{"formula": "(100)-oriented TaHfVC₃ surface", "sg": "I4mm", "case": "7.8 Å thin film", "xc": "PBEsol", "density of states within about 0.2 eV of the Fermi energy [states/eV per atom]": 0.410}
{"formula": "BaZrIr", "sg": "P4/nmm", "case": "(100) surface, 7.0 Å film", "xc": "HSE06", "density of states within about 0.2 eV of the Fermi energy [states/eV per atom]": 1.054}
{"formula": "(110)-oriented Ti₆C₅ surface", "sg": "C2/m", "case": "4.4 Å thin film", "xc": "LDA", "density of states within about 0.2 eV of the Fermi energy [states/eV per atom]": 0.765}
{"formula": "W₄Ti", "sg": "I4/m", "xc": "r2SCAN", "density of states within about 0.2 eV of the Fermi energy [states/eV per atom]": 0.557}
{"formula": "(100)-oriented PdNb surface", "sg": "C2/m", "case": "18.1 Å thin film", "xc": "HSE06", "density of states within about 0.2 eV of the Fermi energy [states/eV per atom]": 0.599}
{"formula": "Ti2NbAl3", "sg": "Cmmm", "xc": "PBEsol", "density of states within about 0.2 eV of the Fermi energy [states/eV per atom]": 0.695, "isotropic shear modulus μ (Hill approximation) [GPa]": 69.67, "polycrystalline Young's modulus (Hill) [GPa]": 177.8, "VRH Poisson's ratio": 0.276, "longitudinal acoustic velocity (polycrystalline average) [km/s]": 6.931, "polycrystalline shear wave velocity [km/s]": 3.856}
{"formula": "Ag₃Br₂Cl₂", "sg": "P1̄", "xc": "mBEEF", "density of states within about 0.2 eV of the Fermi energy [states/eV per atom]": 0.293}
{"formula": "(001)-oriented Ga₆Mn₅ surface", "sg": "Immm", "case": "5.9 Å thin film", "xc": "HSE06", "density of states within about 0.2 eV of the Fermi energy [states/eV per atom]": 0.336, "maximum site-projected spin moment [μ_B]": 4.224}